Computed values

gaseous Mo(CO)(N2), name: carbonyl(dinitrogen)molybdenum
functional: binary-encounter-Bethe (BEB) theory on G0W0 levels//ωB97X-D3(BJ)
remark: not checked against measurements; a ground state's spin is unsure
total electron ionization (EI) cross-section maximum: 13.8 Å²
electron energy at the ionization cross section maximum: 73 eV

gaseous Ti(SiH3)(NMe2)3, name: tris(dimethylamido)(silyl)titanium
functional: binary-encounter-Bethe (BEB) theory on G0W0 levels//ωB97X-D3(BJ)
remark: not checked against measurements
total electron ionization (EI) cross-section maximum: 35.6 Å²
electron energy at the ionization cross section maximum: 70 eV

gaseous As(OH)(OiPr)2, name: hydroxydiisopropoxyarsine
functional: binary-encounter-Bethe (BEB) theory on Hartree-Fock orbitals with an ωB97M-V threshold
remark: this method missed its lab check
total electron ionization (EI) cross-section maximum: 22.8 Å²

gaseous BeI2, name: beryllium diiodide
functional: binary-encounter-Bethe (BEB) theory on Hartree-Fock orbitals with an ωB97M-V threshold
remark: this method missed its lab check
total electron ionization (EI) cross-section maximum: 12.3 Å²